Simulation summary

NbBaNO₂ (P4mm) / TPSSh / calculated smallest direct gap 2.747 eV
ordered HgBr₁.₅I₀.₅ (Cm), at 1 GPa / DD-r2SCANH / calculated smallest direct gap 3.502 eV